We ran r²SCAN on P2Ru3Ta (Pmc2_1) and found that its states at the Fermi level per eV per atom of its element (Ta 5d) is 0.81, its states at the Fermi level per eV per atom of its element (Ru 4d) is 0.66 and its states at the Fermi level per eV per atom of its element (P 3p) is 0.13.
We ran r²SCAN on HfPd2Zn3 (P6/mmm) and found that its states at the Fermi level per eV per atom of its element (Hf 5d) is 1.65, its states at the Fermi level per eV per atom of its element (Pd 4d) is 0.19 and its states at the Fermi level per eV per atom of its element (Zn 3d) is 0.014.
We ran r²SCAN on MgRh4Sc5 (P4/mmm) and found that its states at the Fermi level per eV per atom of its element (Sc 3d) is 0.37 and its states at the Fermi level per eV per atom of its element (Rh 4d) is 0.30.
We ran r²SCAN on W3Ir5 (Cmmm) and found that its states at the Fermi level per eV per atom of its element (W 5d) is 0.67 and its states at the Fermi level per eV per atom of its element (Ir 5d) is 0.45.
When Ti3P-type Nb3Si (P4_2/n) is calculated with r²SCAN, the states at the Fermi level per eV per atom of its element (Nb 4d) is 0.68 and the states at the Fermi level per eV per atom of its element (Si 3p) is 0.10.
We ran r²SCAN on Sc15YZr4 (P4/mmm) and found that its states at the Fermi level per eV per atom of its element (Y 4d) is 1.52, its states at the Fermi level per eV per atom of its element (Sc 3d) is 0.68 and its states at the Fermi level per eV per atom of its element (Zr 4d) is 0.98.
We ran r²SCAN on NiSnTm (Pnma) and found that its states at the Fermi level per eV per atom of its element (Tm 5d) is 0.52, its states at the Fermi level per eV per atom of its element (Ni 3d) is 0.46, its states at the Fermi level per eV per atom of its element (Sn 5s) is 0.020 and its states at the Fermi level per eV per atom of its element (Sn 5p) is 0.35.
When Cu2NbZn (P4/mmm) is calculated with r²SCAN, the states at the Fermi level per eV per atom of its element (Nb 4d) is 1.25, the states at the Fermi level per eV per atom of its element (Cu 3d) is 0.16 and the states at the Fermi level per eV per atom of its element (Zn 3d) is 0.009.
We ran r²SCAN on C5Ti8 (R-3m) and found that its states at the Fermi level per eV per atom of its element (Ti 3d) is 0.50 and its states at the Fermi level per eV per atom of its element (C 2p) is 0.040.
We ran r²SCAN on AgCaGaSr (Amm2) and found that its states at the Fermi level per eV per atom of its element (Sr 4d) is 0.79, its states at the Fermi level per eV per atom of its element (Ca 3d) is 0.68, its states at the Fermi level per eV per atom of its element (Ag 4d) is 0.058, its states at the Fermi level per eV per atom of its element (Ga 4s) is 0.021 and its states at the Fermi level per eV per atom of its element (Ga 4p) is 1.25.
We ran r²SCAN on SrMg5Al2 (Immm) and found that its states at the Fermi level per eV per atom of its element (Sr 4d) is 0.56 and its states at the Fermi level per eV per atom of its element (Al 3p) is 0.61.
We ran r²SCAN on LaMg2Pt (Cmcm) and found that its states at the Fermi level per eV per atom of its element (La 5d) is 1.00, its states at the Fermi level per eV per atom of its element (La 4f) is 0.11 and its states at the Fermi level per eV per atom of its element (Pt 5d) is 0.13.
When Y4NiGe8 (Pmm2) is calculated with r²SCAN, the states at the Fermi level per eV per atom of its element (Y 4d) is 0.36, the states at the Fermi level per eV per atom of its element (Ni 3d) is 0.35, the states at the Fermi level per eV per atom of its element (Ge 4s) is 0.024 and the states at the Fermi level per eV per atom of its element (Ge 4p) is 0.23.
When Sr2NiGa2 (C2/m) is calculated with r²SCAN, the states at the Fermi level per eV per atom of its element (Sr 4d) is 0.47, the states at the Fermi level per eV per atom of its element (Ni 3d) is 0.58, the states at the Fermi level per eV per atom of its element (Ga 4s) is 0.034 and the states at the Fermi level per eV per atom of its element (Ga 4p) is 0.73.
We ran r²SCAN on Ca2CuZn7 (P-4m2) and found that its states at the Fermi level per eV per atom of its element (Ca 3d) is 0.71, its states at the Fermi level per eV per atom of its element (Cu 3d) is 0.088 and its states at the Fermi level per eV per atom of its element (Zn 3d) is 0.008.
When P2Pd7Te2Zn (I4/mmm) is calculated with r²SCAN, the states at the Fermi level per eV per atom of its element (Pd 4d) is 0.22, the states at the Fermi level per eV per atom of its element (Zn 3d) is 0.011, the states at the Fermi level per eV per atom of its element (P 3p) is 0.48, the states at the Fermi level per eV per atom of its element (Te 5s) is 0.029 and the states at the Fermi level per eV per atom of its element (Te 5p) is 0.58.
When Nb14PtRu (Cmmm) is calculated with r²SCAN, the states at the Fermi level per eV per atom of its element (Nb 4d) is 0.78, the states at the Fermi level per eV per atom of its element (Ru 4d) is 0.52 and the states at the Fermi level per eV per atom of its element (Pt 5d) is 0.28.
We ran r²SCAN on FeRu3Sc4 (I4/mmm) and found that its states at the Fermi level per eV per atom of its element (Sc 3d) is 0.38, its states at the Fermi level per eV per atom of its element (Fe 3d) is 0.47 and its states at the Fermi level per eV per atom of its element (Ru 4d) is 0.29.
We ran r²SCAN on Ga4RhSc5 (P4/mmm) and found that its states at the Fermi level per eV per atom of its element (Sc 3d) is 0.54, its states at the Fermi level per eV per atom of its element (Rh 4d) is 0.66, its states at the Fermi level per eV per atom of its element (Ga 4s) is 0.042 and its states at the Fermi level per eV per atom of its element (Ga 4p) is 0.17.
We ran r²SCAN on Mo2W (P-1) and found that its states at the Fermi level per eV per atom of its element (W 5d) is 0.36 and its states at the Fermi level per eV per atom of its element (Mo 4d) is 0.44.
We ran r²SCAN on Ag2Al2Y (I4/mmm) and found that its states at the Fermi level per eV per atom of its element (Y 4d) is 0.87, its states at the Fermi level per eV per atom of its element (Ag 4d) is 0.066 and its states at the Fermi level per eV per atom of its element (Al 3p) is 0.41.
When Br10Pd3Rb4 (I4/mmm) is calculated with r2SCAN+rVV10, the states at the Fermi level per eV per atom of its element (Pd 4d) is 0.45 and the states at the Fermi level per eV per atom of its element (Br 4p) is 0.15.
When GePt5Y (P4/mmm) is calculated with r²SCAN, the states at the Fermi level per eV per atom of its element (Y 4d) is 0.11, the states at the Fermi level per eV per atom of its element (Pt 5d) is 0.19, the states at the Fermi level per eV per atom of its element (Ge 4s) is 0.031 and the states at the Fermi level per eV per atom of its element (Ge 4p) is 0.12.
When Al4CO3Ti8 (P-3m1) is calculated with r²SCAN, the states at the Fermi level per eV per atom of its element (Ti 3d) is 0.94, the states at the Fermi level per eV per atom of its element (Al 3p) is 0.083, the states at the Fermi level per eV per atom of its element (C 2p) is 0.025 and the states at the Fermi level per eV per atom of its element (O 2p) is 0.19.